Task: estimate the r2SCAN+rVV10 result for isolated Mo(ads) on biaxially strained Cu(111) (ε = −3%, compressive).
Answer: nearest-neighbor Cu distance at the lowest-energy site 2.55 angstrom, height above the topmost atom of the clean surface at the most stable adsorption site 2.10 angstrom, Bader charge at the most stable site 0.44 e and size of the adatom's Hirshfeld spin moment at its lowest-energy binding site 4.26 μB